According to PBE0-D3(BJ), the gas-phase reaction Ga(dmap) → Ga + dmap (dmap: 1-dimethylamino-2-propoxo) (remark: not checked against measurements) has a bond strength as the dissociation enthalpy at T = 298 K of 407.5 kJ mol⁻¹ and a ΔS_rxn at 298 K and 1 bar of 138 J/(mol K). At the ωB97M-V//PBE0-D3(BJ) level, the gas-phase reaction Pb(OEt)2 → Pb(OEt) + OEt (remark: not checked against measurements) shows a bond strength as the dissociation enthalpy at T = 298 K of 266.0 kJ mol⁻¹, a free energy change ΔG for the reaction at 298 K, 1 bar of 210 kJ mol⁻¹, a free energy change ΔG for the reaction at 500 K, 1 bar of 170 kJ mol⁻¹ and a free energy change ΔG for the reaction at 700 K, 1 bar of 130 kJ mol⁻¹. According to PBE0-D3(BJ), the gas-phase reaction InCpMe2 → InCpMe + Me (remark: not checked against measurements) has a bond strength as the dissociation enthalpy at T = 298 K of 242.1 kJ mol⁻¹ and a ΔS_rxn at 298 K and 1 bar of 171 J/(mol K). At the CCSD(T)//PBE0-D3(BJ) level, the gas-phase reaction AlH2Et → AlHEt + H (remark: not checked against measurements) shows a bond strength as the dissociation enthalpy at T = 298 K of 354.6 kJ mol⁻¹.